Computed values

At the r2SCAN level, La3Al4Si4 [Immm] shows a color coordinate L* of 77, a CIELAB red-green coordinate a* of 3, a CIELAB b* of 3 and a CIELAB chroma of 4.

According to r2SCAN, FeNbN [P4/nmm] has a color coordinate L* of 75, a CIELAB red-green coordinate a* of 1, a CIELAB b* of 0.00 and a CIELAB chroma of 1.

At the r2SCAN level, V$_2$MoRu intermetallic [P4/mmm] shows a color coordinate L* of 82, a CIELAB red-green coordinate a* of 1, a CIELAB b* of 1 and a CIELAB chroma of 2.

According to r2SCAN, Y$_2$Pt$_3$Al intermetallic [P6$_3$/mmc] has a color coordinate L* of 77, a CIELAB red-green coordinate a* of 3, a CIELAB b* of 2 and a CIELAB chroma of 4.

At the r2SCAN+rVV10 level, Ba$_2$Ag$_3$SnBi$_4$ intermetallic [P$\bar{4}$m2] shows a color coordinate L* of 78, a CIELAB red-green coordinate a* of -3, a CIELAB b* of 3 and a CIELAB chroma of 4.

At the r2SCAN level, ScRh$_5$In$_4$ intermetallic [P4/mmm] shows a color coordinate L* of 74, a CIELAB red-green coordinate a* of 1, a CIELAB b* of 5 and a CIELAB chroma of 5.

At the r2SCAN level, MgAg$_3$ZnGa intermetallic [P2$_1$/m] shows a color coordinate L* of 90, a CIELAB red-green coordinate a* of 2, a CIELAB b* of 2 and a CIELAB chroma of 3.

At the r2SCAN level, the titanium aluminum carbide TiAl$_3$C$_3$ [P6$_3$/mmc] shows a color coordinate L* of 60, a CIELAB red-green coordinate a* of 4, a CIELAB b* of 4 and a CIELAB chroma of 6.